When the gas-phase dissociative ionization e⁻ + CoCp(NMe3) → CoCp⁺ + NMe3 + 2 e⁻ is calculated with B2GP-PLYP-D3(BJ)//ωB97X-D3(BJ) (remark: not checked against measurements), the thermochemical threshold at 0 K is 8.57 eV.